Computed values

Within HSE06-D3(BJ)//r2SCAN+rVV10, the reaction O-H* + Ge2H6 → O-GeH2(GeH3)* + H2 on amorphous SiO₂ with a methylated surface, used as a model of SiOCH, having 2.8 Si-CH₃ and 1.4 OH per square nanometer (1.45 nm² periodic slab model) (remark: not checked against measurements; one patch of a glass that a learned potential made; the slab may have a lower form) is found to have a reaction energy (from the separated reactants to the adsorbed products) of -0.52 eV, a reaction energy (from the separated reactants to the separated products) of -0.45 eV and a desorption energy of the gaseous product of 0.08 eV.
Within r2SCAN-D4/SMD//B3LYP-D4, the bond-breaking attack of HF with H₃O⁺ on the Si–Si bond of the Si model cluster Si(SiH₃)F₂-SiH₃ in water (extra explicit H2O: 3, etchant: 1 M and preassociated, path: direct, adduct-free, not the lowest found) (remark: this method missed its lab check) is found to have a Gibbs energy barrier at 25 °C (largest rise from the reactants or any minimum reached first) of 115.8 kJ/mol.
W/1H-WS₂ free-standing monolayer with two adjacent top-face S monovacancies (one W atom) (landing site when arriving from above, periodic 79-atom sheet) was studied in r2SCAN+rVV10, where its highest filled level relative to the vacuum (on the atom's side) equals -5.11 eV and its lowest empty level relative to the vacuum (on the atom's side) equals -4.35 eV.
the reaction Ru(EtCp)* → Ru* + (EtCp)* on Ru/Si-terminated CsCl-type RuSi(110) was studied in harmonic transition-state theory on optB88-vdW//rev-vdW-DF2 (remark: the same calculation in rev-vdW-DF2 missed its lab check on barriers), where its log10 of the forward rate constant in s⁻¹ (200 °C) equals -10.8, its log10 of the forward rate constant in s⁻¹ (300 °C) equals -6.7, its log10 of the forward rate constant in s⁻¹ (400 °C) equals -3.8 and its log10 of the backward rate constant in s⁻¹ (300 °C, per site at unit coverages) equals 8.9.
Within ωB97X-D3(BJ), gaseous SbH2(OiPr) (name: dihydrido(isopropoxo)antimony) is found to have a Sb-H distance (center to ligand) of 1.716 Å, a Sb-O distance of 1.951 Å, a H-Sb-H angle of 90 degrees, a smallest H-Sb-O angle of 96 degrees and a largest H-Sb-O angle of 97 degrees.
the gas-phase reaction Hf(MeCp)2Me(OMe) + HF → Hf(MeCp)2F(OMe) + CH4 was studied in transition-state theory on CCSD(T)//PBE0-D3(BJ) (remark: not checked against measurements; the barrier from the reactants' complex may be much higher), where its log10 of the rate per molecule in s⁻¹ under 100 Pa of the co-reactant (200 °C) equals 0.3, its log10 of the rate per molecule in s⁻¹ under 100 Pa of the co-reactant (300 °C) equals 0.7 and its log10 of the rate per molecule in s⁻¹ under 100 Pa of the co-reactant (400 °C) equals 0.9.
Within hybrid DFT (HSE06), a Zr-site vacancy (V_Zr) in m-ZrO₂ (μ_tot(q = -2) = 0 μB, μ_tot(q = -3) = 1 μB, q = -3 in a metastable atomic configuration) (remark: one charge is never the lowest (negative U)) is found to have a mass-weighted displacement ΔQ between the charge states (-2/-3) of 6.92 amu^½ Å and a largest displacement of an atom between the charge states (-2/-3) of 1.22 Å.
The Ni interstitial (Niᵢ) in hexagonal GaN (charge +1, spin 1/2, about Cs symmetry, nucleus: Ga with 4 N at 1.89 to 2.05 Å and 1 Ni at 2.42 Å, 2.42 Å from the atom with the most spin) was studied in r2SCAN on HSE06 geometries (remark: the isotropic part lacks core polarization; in a test radical the isotropic part was over 25% off the all-electron value), where its isotropic ⁶⁹Ga hyperfine coupling a equals -18.4 MHz and its axial ⁶⁹Ga hyperfine coupling b (A∥ = a + 2b) equals -0.69 MHz.
A P atom occupying an O lattice site (P_O) in β-Ga₂O₃ (C2/m, monoclinic) (three-coordinate oxygen site (two Ga_tet neighbors), defect charge -1, P relaxed off-center, electron–phonon scattering not included, 1 × 10²⁰ defects per cm³) was studied in PBEsol (partly with r2SCAN force constants) + T-matrix and Boltzmann transport (remark: the same calculation in r2SCAN missed its lab check on dopants that give free carriers; the defect's scattering is probably a little low; the longest shear waves are probably too slow), where its mean phonon-defect scattering rate (1 THz) equals 1.5 ns⁻¹.
The reaction O-H* + HfCl4 → O-HfCl3* + HCl at a full inhibitor layer of methanesulfonic acid (bound by MeSO3H + OH* → CH3SO3* + H2O; 4.2 per nm²), less one molecule per cell, on amorphous HfO2 with 6.7 OH per nm² (1.19 nm² cell) was studied in HSE06-D3(BJ)//r2SCAN+rVV10 (remark: not checked against measurements; one patch of a glass that a learned potential made; the reference layer relaxed to a lower form), where its transition-state energy (relative to the separated reactants) equals -0.53 eV, its activation barrier (from the adsorbed state) equals 0.80 eV, its shift of the transition-state energy by the inhibitor (inhibited less uninhibited surface, each at its best site) equals 1.24 eV and its reaction energy (from the separated reactants to the separated products) equals -0.63 eV.
Within transition-state theory with Eckart tunneling on PBE0-D3(BJ)//ωB97X-D3(BJ), gas-phase silyl group transfer between AlH(CH₃)₂ and SiH₄ producing Al(SiH₃)(CH₃)₂ and H₂ (remark: not checked against measurements) is found to have a log10 of the rate constant in cm³ molecule⁻¹ s⁻¹ (100 °C, high-pressure limit) of -24.0, a log10 of the rate constant in cm³ molecule⁻¹ s⁻¹ (200 °C, high-pressure limit) of -21.7, a log10 of the rate constant in cm³ molecule⁻¹ s⁻¹ (300 °C, high-pressure limit) of -20.2 and a log10 of the rate constant in cm³ molecule⁻¹ s⁻¹ (400 °C, high-pressure limit) of -19.0.
Within DD-PBE0, substitutional N on the O site in amorphous In-Zn-O (In:Zn = 2:1) (averaged over sites) (remark: a learned potential made the glass; not checked against measurements, and a related check on crystals missed) is found to have a reaction energy of filling the O vacancy (negative if favourable) (from ½N2, charge +2 when empty and -1 when filled, Fermi level at the conduction band minimum) of 1.31 eV.